Simulation summary

HSE06 run on IrAsTe (space group P213), (001) surface, 12.3 Å film finished: mean distance to the closest neighbouring atom = 2.487 Å, film thickness measured between the outermost atomic centers = 10.83 Å, separation of the closest pair of atoms = 2.383 Å
MACE-MPA-0 (machine-learned potential) run on SrRhPdP2 (space group I-4m2, no. 119) (remark: without LO-TO splitting) finished: highest optical phonon frequency at Γ = 297 cm^-1
AM05 run on WFe4Zn (space group F-43m, no. 216) finished: mean density of states in a window of roughly ±0.4 eV centred on EF = 0.904 states/eV per atom, spin polarization near the Fermi level = -7.04 %, largest atomic spin magnetic moment = 1.770 Bohr magnetons
MACE-MPA-0 (machine-learned potential) run on orthorhombic Cu3AsS4, substitutional zinc on the arsenic site (Zn_As), 1/4 substitution finished: substitution energy E_sub = -0.8 eV
r2SCAN run on WGe2 (space group I4/mmm, no. 139), substitutional rhenium on the tungsten site (Re_W), 1/9 substitution finished: a = 3.317 Å, c lattice constant = 8.190 Å, mean dopant-site bond length (CN = 10) = 2.713 Å, volume change per atom = -0.281 %
r2SCAN run on K5HBr4 (space group I4/mmm, no. 139), substitutional cesium on the potassium site (Cs_K) (next to 6 Br), 1/15 substitution finished: theoretical largest gap near EF = 3.618 eV, theoretical ε(lowest unoccupied) − ε(highest occupied) = 3.618 eV
r2SCAN run on SrRu2GeAs (space group I4mm, no. 107), substitutional copper on the ruthenium site (Cu_Ru), 1/10 substitution finished: mean density of states in a window of roughly ±0.4 eV centred on EF = 0.395 states/eV per atom
SCAN+rVV10 run on CsGeO6I (space group P312), neutral Li interstitial, 27-atom cell, from the pure elements (remark: doubtful: it includes the strain energy of another functional's geometry) finished: E_f = -2.4 eV